First-principles data

r²SCAN run on In₂Mn (P4/mmm) (remark: without LO-TO splitting) finished: highest Γ-point phonon frequency = 220 1/cm
r²SCAN run on CuRh (P4mm) finished: volumetric mass density = 10.86 g/cm^3, mean nearest-neighbour distance = 2.574 Å, unit cell dimension a = 2.674 Å, unit-cell edge length c = 10.68 Å, mean distance between the rhodium site and the 12 closest atoms = 2.638 Å